Simulation summary

CdCoC2O6 in R-3 by PBE => cell volume per atom 10.7 Å³/atom
Ni₂AlAs in No. 31 by r2SCAN => Fermi-level density of states 0.327 states/eV per atom
InGa3O6 in Cm, F substituting for O (site 6 of 6), 1 in 18 by SevenNet-l3i5 (machine-learned potential) => energy of substitution -0.20 eV
Ga₂PAs in No. 8, neutral interstitial Cu (Cuᵢ), under -0.75% of biaxial strain in the (11-20) plane ({110} on the underlying cubic axes), 36-atom cell, from the pure elements by PBEsol => ΔE_f 1.92 eV
Ag₃Zn(1 1 1) surface in No. 221, 6.9 Å film by vdW-DF => surface formation energy 0.82 J/m2
SnSiGe4N8 in Pm by PBEsol => cell volume per atom 12.6 Å³/atom
Ge₃SiO₈ in No. 5, Sb at the Ge position (Sb_Ge) (site 2 of 2), 1 in 6 by r2SCAN => theoretical largest gap near E_F 1.903 eV, theoretical occupied-unoccupied gap 0.984 eV
In₃GaAl₂As₆ in No. 6 by HSE06@PBE => theoretical band gap E_g 0.99 eV